DFT results

formula & space group & functional & mean absorption of a small sphere in water from 700 to 1350 nm [μm² per μm³] & mean absorption of a small sphere in water from 400 to 700 nm [μm² per μm³] \\
\hline
Pd1 Se2 Te3 & P-3m1 & r²SCAN+rVV10 & 2.5 & 11.5 \\
Nb6PdAu & Pm-3 & r²SCAN+rVV10 & 3.0 & 10.0 \\
intermetallic LuMgSn & I4/mmm & r²SCAN+rVV10 & 6.6 & 14.1 \\
intermetallic Ni$_{2}$InSn$_{3}$ & Fmm2 & DFT-r2SCAN & 3.8 & 10.6 \\
intermetallic ReAl & P4/nmm & DFT-r2SCAN & 2.2 & 4.8 \\
tin antimonide (SnSb) & P-3m1 & r²SCAN+rVV10 & 1.2 & 5.1 \\
intermetallic TiGaAl & I4$_{1}$/amd & DFT-r2SCAN & 4.8 & 13.3 \\
intermetallic MgPtGa$_{2}$ & Fm-3m & DFT-r2SCAN & 5.2 & 12.7 \\
calcium nickel gallium germanide (CaNiGaGe) & Cmcm & DFT-r2SCAN & 7.7 & 21.5 \\